| crystal | symmetry | measured | method | theoretical band gap E_g [eV] |
|---|---|---|---|---|
| AlBN₂ | P4̄m2, tetragonal | - | GW (G0W0@PBE) | 4.52 |
| rutile SnO2 | P42/mnm | band gap = 3.6 eV (bulk) | HSE06@PBE | 2.72 |